Simulation summary

amorphous-phase InGaZnO4, Ga atom (bonded to 4 O; 2.44 Å from the defect) at interstitial H (charge -1; as a hydroxyl; nearest metals Ga at 2.4 Å, In at 2.5 Å, In at 2.7 Å, In at 2.9 Å and In at 3.1 Å) | HSE06 on r²SCAN geometries (remark: such values missed their lab check; a learned potential made the glass; metals trap two of the electrons, and in HSE06 such forms are almost never as stable as charge +1; includes a lasting rearrangement of the glass) | ⁷¹Ga quadrupolar coupling constant C_Q 21.8 MHz
monoclinic AlAu (P2$_{1}$/m, monoclinic), substitutional Cl impurity at the Al site, the 2e Al site whose nearest neighbor is Au at 2.59 Å, cell with β = 92° | PBEsol (remark: not checked against measurements; may depend on the cell's size) | defect formation energy relative to the lowest-energy Cl site at the Au-rich limit where a native defect becomes spontaneous 0.37 eV | defect formation energy relative to the lowest-energy Cl site at the Al-rich limit where a native defect becomes spontaneous 2.28 eV | relative formation energy of Cl (most stable site = 0) at chemical potentials midway between the two limits 1.32 eV
SrSnO3 with the perovskite structure, (111) epilayer with +2% biaxial strain, sp. gr. P21/c | r²SCAN+rVV10 (remark: not checked against measurements) | VBM O fraction 0.95 | oxygen character of the conduction-band-edge states 0.51 | tin character of the conduction-band-edge states 0.45
interfacial P in the Cu(111)/Si3N4(0001) coincidence interface (beta polymorph of Si3N4), 1 solute per 0.50 nm², 9:1 surface unit cell match, twist angle 0°, Si3N4 strain -0.3% and -0.3% | RPBE (remark: the same calculation in r2SCAN missed its lab check; an idealized interface, with no sites tried inside the Si3N4; the conductor would break within itself first; the fracture surfaces are metastable; includes a transfer of charge that parted faces wouldn't have) | Rice-Wang change in work of separation per solute atom, solute on the Si3N4 fracture surface (negative if embrittling) 0.29 eV
2-atom Co cluster on Si(100)-(2×1):H with one H on each dimer atom, minimum-energy geometry found, adsorbate–surface reaction allowed | r²SCAN+rVV10 (remark: this method missed its lab check; an atom lies within the surface; it reacts with the surface, and a lower structure may well be missing) | per-atom dissociation energy of the supported cluster into isolated adatoms 0.04 eV | cohesive energy per atom of the adsorbed cluster, including its bonding to the surface, vs. free atoms (positive = bound) 3.53 eV
amorphous HfO2 with 6.7 OH per nm², reaction [C2H3O2]* + Hf(OtBu)4 → OtBu* + [C2H3O2]Hf(OtBu)3* (Hf(OtBu)4 = tetrakis(tert-butoxo)hafnium) at a full inhibitor layer of acetic acid (bound by AcOH + OH* → C2H3O2* + H2O; 6.7 per nm²), 1.19 nm² cell, gas at 10 Pa | transition-state theory on HSE06-D3(BJ)//r²SCAN+rVV10 (remark: not checked against measurements; crowded by its periodic images; from a constrained structure, not a true saddle; one patch of a glass that a learned potential made; other bonds change too; with estimated vibrations) | Arrhenius activation energy of the surface reaction starting from the adsorbed state at 250 °C 2.37 eV | log10 of the surface reaction rate constant relative to the adsorbed state, k in s⁻¹, T = 250 °C -9.7 | log10 of the forward rate per site in s⁻¹ at 250 °C, ignoring the reverse reaction -18.7
gaseous C2F6, name: hexafluoroethane | r²SCAN-D4//ωB97X-D3(BJ) | ionization energy (adiabatic) 11.92 eV
CH3F(a) → CH3(a) + F(a) on the Mo(110) facet | harmonic transition-state theory on RPBE//rev-vdW-DF2 | 200 °C forward rate constant, log10(k/s⁻¹) 5.5 | 300 °C forward rate constant, log10(k/s⁻¹) 6.9 | 400 °C forward rate constant, log10(k/s⁻¹) 7.8 | log10(k_rev/s⁻¹) at 300 °C, per site at unit coverages -9.0 | log10 of the reactive uptake coefficient per gas-surface collision at T = 300 °C -8.8
gaseous CoCp(CO)(NH3), name: ammine(carbonyl)(cyclopentadienyl)cobalt | r²SCAN-D4//ωB97X-D3(BJ) (remark: not checked against measurements) | anion VDE (anion is a weakly bound complex of fragments) 1.73 eV
isolated neutral Cr–Ir atom pair, pair energy minus the sum of the isolated-atom energies, lowest state found | scalar-relativistic CCSD(T) (remark: not checked against measurements) | E_int at R = 0.4 Å 4618.9 eV | E_int at R = 0.45 Å 3228.3 eV | E_int at R = 0.5 Å 2322.0 eV | E_int at R = 0.6 Å 1266.5 eV | E_int at R = 0.7 Å 700.1 eV | E_int at R = 0.8 Å 394.4 eV
Cu2O(100) model of the Cu native oxide, with 5.6 bridging OH sites per nm², reaction Ru(C6H6)(chd) → Ru(C6H6)* + chd (Ru(C6H6)(chd) = (benzene)(1,3-cyclohexadiene)ruthenium), slab cell with a surface area of 1.43 nm² | rev-vdW-DF2//r²SCAN+rVV10 (remark: not checked against measurements) | reaction energy between isolated reactants and isolated products 1.71 eV
osmium (P6_3/mmc), I1 stacking fault on (0001), ε_zz = +3% (z ∥ plane normal), enthalpy at the corresponding fixed σ_zz | RPBE on r²SCAN geometries (remark: not checked against measurements) | fault energy per unit area 282 mJ/m²
Si-Si scission by NH2O⁻(aq) (Si model cluster: Si(SiH3)2(OH)-SiH3), with 3 extra explicit water molecules and 1 M etchant, via an associative route | ωB97M-V/SMD//B3LYP-D4 (remark: this method missed its lab check; the change with temperature is unreliable) | Gibbs free energy barrier at 80 °C (largest rise from the reactants or any preceding minimum) 36.2 kJ mol⁻¹ | log10 of the Eyring rate constant per bond (s⁻¹) at 80 °C and 1 M etchant 7.5
Ru(0001) (clean surface), (cyclopentadienyl)trimethoxohafnium adsorbed on a full inhibitor layer of (dimethylamino)trimethylsilane (bound by SiMe3(NMe2) → SiC5H14N* + ½ H2; 1.9 per nm²), slab cell with a surface area of 1.57 nm² | transition-state theory on optB88-vdW//r²SCAN+rVV10 (remark: not checked against measurements; with estimated vibrations) | common logarithm of k_des in s⁻¹ for the molecularly adsorbed species leaving intact at 150 °C 11.1 | common logarithm of k_des in s⁻¹ for the molecularly adsorbed species leaving intact at 250 °C 12.5
amorphous indium gallium oxide with an atomic In:Ga ratio of 3:1, O atom (bonded to 2 In and 2 Ga; 2.89 Å from the defect) at an O vacancy (charge +2; the missing O was bonded to 3 In; nearest metals In at 2.3 Å, In at 2.4 Å, In at 2.5 Å, In at 2.8 Å and Ga at 3.7 Å) | r2SCAN (remark: such values missed their lab check; a learned potential made the glass) | ¹⁷O quadrupolar coupling constant C_Q 3.12 MHz | quadrupolar asymmetry parameter η_Q 0.86
gaseous Be(OH)⁻, singlet, anion of: hydroxoberyllium | ωB97X-D3(BJ) | ZPE 0.340 eV
gaseous SeF, name: selenium monofluoride | binary-encounter-Bethe (BEB) theory on Hartree-Fock orbitals with an ωB97M-V threshold (remark: not checked against measurements) | maximum total electron-impact ionization cross section 4.61 Å² | electron energy E_max at peak ionization cross section 76 eV
NH2O⁻-mediated Si–N bond breaking in the SiF3-N(SiH3)2 cluster model of silicon nitride in water, with 3 extra explicit water molecules and 1 M etchant, via an associative route | ωB97M-V/SMD//B3LYP-D4 (remark: this method missed its lab check; rough, as its top isn't a saddle; ωB97M-V's Si-N barriers are far below those from measured etch rates) | gas-phase ΔE_el part of the activation Gibbs energy at 25 °C 871.7 kJ mol⁻¹ | implicit solvation contribution to the free energy barrier at 25 °C -629.8 kJ mol⁻¹ | ΔZPE term of the free-energy barrier ΔG‡ at 25 °C -3.4 kJ mol⁻¹ | thermal enthalpy contribution to the Gibbs free energy of activation at 25 °C 12.4 kJ mol⁻¹ | entropic contribution (−TΔS‡) to the Gibbs free energy of activation at 25 °C 22.9 kJ mol⁻¹
interstitial H near the a-Al2O3/a-InGa3Zn2O8 interface, z = 0.6 Å into a-InGa3Zn2O8 (z = 0 at interface 1), nearest bonded atoms 1 O at q = +1 and 1 Zn at q = -1 | r2SCAN (remark: one site in one model; one charge is only metastable; its depth differs with its charge; the same calculation in HSE06 missed its lab check) | (+1/0) charge transition level above the VBM of amorphous InGa3Zn2O8 4.43 eV
gaseous Hf(NMe2)(OEt), name: (dimethylamido)(ethoxo)hafnium | ωB97M-V//ωB97X-D3(BJ) | ground-state multiplicity 1
the gas-phase dissociative electron attachment e⁻ + RuF2(CO)2 → RuF(CO)2 + F⁻ | PBE0-D3(BJ)//ωB97X-D3(BJ) (remark: not checked against measurements; a ground state's spin is unsure) | thermodynamic energy threshold E_thr at 0 K -0.02 eV
Si(001) with an overlayer of HfO2, Hf atom (bonded to 5 O at 1.99 to 2.25 Å; 2.0 Å from the defect's centre; 2.7 Å into the amorphous HfO2 from the interface) at an O vacancy (charge 0; 4.2 Å into the amorphous HfO2 from the interface) in a stack | r²SCAN ΔSCF on HSE06 geometries (remark: atoms' shifts narrowly missed their lab check; one small model of the interface; the frozen core made Hf's shifts 21% too large in test molecules) | Hf 4f CLS vs. mean BE inside defect-free a-HfO2 -0.61 eV
Si3Ge (P-4m2) with As on 2.08% of the Si sites (7.5×10²⁰ cm⁻³), ordered alloy, periodic array of neutral dopants, site beside 2 Si and 2 Ge, at the undoped r2SCAN lattice, site symmetry mm2, no spin-orbit coupling | HSE06 on r²SCAN geometries (remark: not checked against measurements; another form is close in energy, and other methods may prefer it) | energy of the conduction valley at 0.33 of the way from Γ to Z relative to the band edge (undoped host) 0.179 eV | change on doping in the energy of the conduction valley at 0.33 of the way from Γ to Z relative to the band edge -0.024 eV
Br substituting for one Si atom at a depth of 4.4 Å in Si-terminated tetragonal MoSi2(112) | rev-vdW-DF2 (remark: this method missed its lab check on pure metals) | E_f(Br_Si) vs. HBr(g) − 0.5 H2(g) and solid Si 3.49 eV
vacuum-separated ZrO2 (110) slab containing 8 cation planes and constructed from the non-centrosymmetric orthorhombic structure (space group Pca2_1), polar along c, each face carrying 1 HCl per 37 Å² surface cell | r²SCAN+rVV10 (remark: not checked against measurements) | surface energy (mean of both faces, relative to the crystal and free HCl at 0 K) 0.70 J/m² | relative energy ΔE taking the bulk m-phase (P21/c) and isolated HCl at 0 K as zero 238.8 meV per cation | bulk energy of the parent phase with respect to monoclinic P21/c bulk 34.8 meV per cation | binding energy per adsorbed HCl relative to the pristine film (negative for favorable binding) -2.741 eV
the aqueous oxidation of the Si-Si bond of Si(SiH3)2(OH)-SiH3 (a cluster model of silicon) by H2O2 with HCl, 3 further explicit waters, etchant at 1 mol/L, its parts already together, multistep oxidation | ωB97M-V/C-PCM//B3LYP-D4 (remark: this method missed its lab check) | Gibbs free energy barrier at 25 °C (largest rise from the reactants or any preceding minimum) 128.3 kJ mol⁻¹ | log10 of the Eyring rate constant per bond (s⁻¹) at 25 °C and 1 M preassociated etchant -9.7
Sc3SnC (Pm-3m), r2SCAN structure | r²SCAN + SOC | areal ballistic conductance for transport normal to the (001) plane 0.408 ×10¹⁵ S/m² | areal ballistic conductance for transport normal to the (110) plane 0.363 ×10¹⁵ S/m² | areal ballistic conductance for transport normal to the (111) plane 0.364 ×10¹⁵ S/m²
N2H4 adsorbed on the Rh(111) surface precovered with 7.9 × 10^14 NH/cm², lateral cell area: 1.01 nm² | RPBE//rev-vdW-DF2 (remark: the same calculation in rev-vdW-DF2 missed its lab check on clean surfaces; the layer rearranges into a higher form than its reference, and a lower one may exist) | adsorption energy (negative values indicate binding) 0.47 eV | adsorption energy penalty vs. the clean surface (positive = weaker binding) 1.07 eV
gaseous SnH(OH2), name: aquahydridotin | ωB97M-V//ωB97X-D3(BJ) (remark: not checked against measurements) | electron affinity (adiabatic, anion in loosely held pieces) 1.12 eV
first transition state in the aqueous cleavage of the Si-Si bond of Si(OH)3-SiH3 (a cluster model of silicon) by NH3, 3 further explicit waters, etchant at 1 mol/L, associative path; at this point: Si-N forms | ωB97M-V/SMD//B3LYP-D4 | Wiberg bond index of the Si–Si bond to the leaving group 0.90 | IAO atomic charge at the Si centre 1.51 e | IAO charge on the leaving Si 0.30 e | Wiberg bond order (WBO) of the forming silicon–nitrogen bond 0.20
gaseous FeH(CO)2, name: dicarbonylhydridoiron | CCSD(T)//ωB97X-D3(BJ) (remark: not checked against measurements; a ground state's spin is unsure; a structure keeps a stray imaginary mode) | ionization energy (adiabatic) 7.27 eV
gaseous Ni(CO)2, name: dicarbonylnickel | ωB97X-D3(BJ) | ZPE 0.419 eV | harmonic frequency of the softest vibrational mode 55 cm^-1 | harmonic wavenumber of the highest-frequency mode 2206 cm^-1